Computed values

| Compound | System | Theory | Remark | Calculated mean energy of the Te p level in the gap (above the valence band edge) [eV] | Calculated bottom of the Te p level in the gap (above the valence band edge) [eV] | Calculated top of the Te p level in the gap (above the valence band edge) [eV] | Occupied fraction of the Te p-like level inside the energy gap [%] | Share on Te of the Te p level in the gap [%] |
|---|---|---|---|---|---|---|---|---|
| 4H-SiC (P63mc) with Te on 0.781% of the Si sites (3.8×10²⁰ cm⁻³) | periodic array of neutral dopants, site beside 4 C (hexagonal), at the undoped r2SCAN lattice, site symmetry 3m, no spin-orbit coupling | r²SCAN | not checked against measurements; another form is close in energy, and other methods may prefer it | 1.84 | 1.60 | 1.97 | 100 | 33 |